Simulation summary

At the DFT-HSE06 level, Ta₃Al₂ in P4/mbm, tetragonal shows a calculated energy gap of 0.00 eV. At the MACE-MPA-0 (machine-learned potential) level, TiNiCo₂Al₁₀ in I4/mmm, tetragonal shows a formation energy per atom of -0.36 eV atom⁻¹. At the DFT (LDA) level, a neutral indium monovacancy (VIn) (12-fold site) in Y₃NiIn₅ in P31m, trigonal (cell size N_atoms = 27) shows a D(E) averaged from about 0.4 eV below to about 0.4 eV above E_F of 0.487 states/eV per atom. According to DFT-PBEsol, Zr₅C₂N₃ in I4/mmm, tetragonal has a minimum optical phonon frequency ω_min at the Γ point (imaginary modes negative) of 120.8 cm-1. At the DD-r²SCANH level, In substituting for Al in Ba3AlN3 in P63/m (1 in 6) shows a calculated maximum gap around the Fermi energy of 1.381 eV and a calculated HOMO-LUMO energy gap ΔE_HL of 1.381 eV. At the DFT-r2SCAN level, a neutral selenium monovacancy (VSe) (next to 1 Sb and 2 Ti) in a sheet of TiSbSe₄ (cell size N_atoms = 36) shows an electron work function of 5.57 eV. At the rVV10 level, a sheet of 2H-VSe2 in P63/mmc (1 layer) shows a ⟨d_NN⟩ of 2.531 Å, a thickness between the outermost atoms of 3.229 Å and an a of 3.376 Å. At the DFT (LDA) level, a two-dimensional (2D) nanosheet of CuTeSeCl in P2₁/c, monoclinic (3 monolayers) shows a conduction band minimum below the vacuum level of 4.46 eV. According to r²SCAN+SOC, the (101) Sc₅PtAu₄ surface in P4/mmm, tetragonal (9.9-Å-thick slab) has a D(E) averaged from about 0.2 eV below to about 0.2 eV above E_F of 0.657 states/eV per atom. According to DFT-r2SCAN, the (100) K₃OBr surface in P4/mbm, tetragonal (14.5-Å-thick slab) has a conduction band minimum below the vacuum level of 0.62 eV. At the DFT-PBEsol level, titanium replacing tantalum (TiTa) in ordered Ta₀.₄Nb₀.₆Ru in P2/m, monoclinic (1 out of 6) shows a substitution energy of -0.59 eV. According to DFT-HSE06, the (100) La₆Ag₅Al surface in Cmmm, orthorhombic (7.9-Å-thick slab) has an electron work function of 3.01 eV. At the DFT-r2SCAN level, the (11-20) SmTlSe₂ surface in R-3m, rhombohedral (4.2-Å-thick slab) shows an ionization potential of 5.25 eV. At the r²SCAN+D3(BJ)-ATM level, the neutral oxygen interstitial (Oᵢ) in ordered Ta₇W₀.₅Mo₀.₅ in P4/mmm, tetragonal (cell size N_atoms = 32) shows a D(E) averaged from about 0.4 eV below to about 0.4 eV above E_F of 1.026 states/eV per atom. According to DFT-HSE06, the (11-20) SrMg₂F₆ surface in P-31m, trigonal (5.2-Å-thick slab) has an ionization potential of 9.99 eV. According to HISS, the (100) Ag₂InGaTe₄ surface in I-42m, tetragonal (6.3-Å-thick slab) has an ionization potential of 5.40 eV. According to PBEsol+U, nickel selenate (NiSeO₄) in Cmcm, orthorhombic has a highest spin moment of any atom of 1.765 Bohr magnetons. At the AM05 level, Ca₃Mg₄ in P6₃/m, hexagonal (remark: doubtful: it includes the strain energy of another functional's geometry) shows a formation energy per atom of -0.03 eV atom⁻¹. At the optB88-vdW level, cobalt replacing palladium (CoPd) in PdZn₇ in Fm-3m, cubic (1 out of 4) (remark: doubtful: it includes the strain energy of another functional's geometry) shows a substitution energy of 0.91 eV. According to r²SCAN+SOC, the (101) Hf₄SiP surface in P4/mcc, tetragonal (6.0-Å-thick slab) has an electron work function of 3.36 eV. According to DFT-PBEsol, a neutral oxygen monovacancy (v_O) in K₂H₂VOF₅ in C2/c, monoclinic (relative to the pure elements, supercell of 44 atoms) has a defect formation enthalpy ΔH_f of 3.91 eV. At the MS1 level, TiNb₁₄Al in P4/mmm, tetragonal shows a D(E) averaged from about 0.4 eV below to about 0.4 eV above E_F of 1.202 states/eV per atom. At the DFT-HSE06 level, a film, in (100) orientation, of V₃Mo (thickness ≈ 9 Å, indexed as {100} in the underlying cubic cell, Nb substituted for the outermost V) shows a D(E) averaged from about 0.2 eV below to about 0.2 eV above E_F of 0.772 states/eV per atom. According to DFT-PBEsol, Se substituting for Te in Pt2Bi3Te in P-3 (1 in 6) has a D(E) averaged from about 0.4 eV below to about 0.4 eV above E_F of 0.450 states/eV per atom.